DFT results

We ran PBEsol on tetragonal ordered Mo₀.₅W₀.₅O₃ (#99) (remark: doubtful: the cell and its end members may not have kept one structure) and found that its ΔH_mix relative to WO₃ (P4/nmm) and MoO₃ (P4/nmm) is 3.287 meV atom⁻¹.